Computed values

RPA@r²SCAN predicts that Ru2As3Bi (Pm) has a formation energy per atom of -0.27 eV/atom.
DFT-LDA gives Hf3Y4 (I4/mmm, No. 139) a formation energy per atom of 0.11 eV/atom.
rMS-RPBEl gives In3PtLaMg (Pmma, No. 51) (-4.5% biaxial strain parallel to (001)) a DOS near EF (about ±0.4 eV) of 0.343 states/eV per atom.
DFT (r2SCAN) gives LuYN2 (P-3m1, No. 164) (+1.2% biaxial strain parallel to (0001)) a cell volume per atom of 14.3 Å³/atom.